(0001) surface of β-Si3N4 bearing 6.0 NH2 and 6.0 NH per square nanometer, band of the N-H stretch of weakly hydrogen-bonded NH bonded to two Si (one mode per cell) at the reacting site before the step N-H* + SiMe2(NMe2)2 → N-SiMe2(NMe2)* + HNMe2, cell covering 1.5 square nanometres; r2SCAN+rVV10 (remark: such values missed their lab check in r2SCAN+rVV10; rough for a hydrogen-bonded group); anharmonic wavenumber (Morse estimate) 3222 cm-1
(101) surface of α-cristobalite SiO2 with 4.9 Q³ silanols/nm², band of the O-H stretch of weakly hydrogen-bonded OH bonded to Si (one mode per cell) at the reacting site after the step O-H* + HfCp(NMe2)3 → O-Hf(C5H5)(NMe2)2* + HNMe2, cell covering 1.6 square nanometres; r2SCAN+rVV10 (remark: such values missed their lab check in r2SCAN+rVV10; the product may have lower forms; rough for a hydrogen-bonded group); anharmonic wavenumber (Morse estimate) 3519 cm-1
(0001)-oriented α-Al2O3 with a hydroxylated surface (15.3 bridging OH sites/nm²), band of the O-H stretch of hydrogen-bonded OH bonded to two Al (the 3rd highest in wavenumber of 4 such; one mode per cell) at the reacting site before the step O-H* + O-MoF5* → (O)2MoF4* + HF (earlier: MoF6 binds at O-H and loses F as HF), cell covering 1.4 square nanometres; r2SCAN+rVV10 (remark: such values missed their lab check in r2SCAN+rVV10; rough for a hydrogen-bonded group); anharmonic wavenumber (Morse estimate) 3460 cm-1
AlN(0001) covered by 3/4 ML NH2 + 1/4 ML NH3 at Al atop sites, band of the N-H stretch of hydrogen-bonded NH3 bonded to Al (the lower in wavenumber of 2 such; 3 modes per cell), cell covering 1.0 square nanometres; r2SCAN+rVV10 (remark: the slab has an unscreened polarization field; rough for a hydrogen-bonded group); anharmonic wavenumber (Morse estimate) 2693 cm-1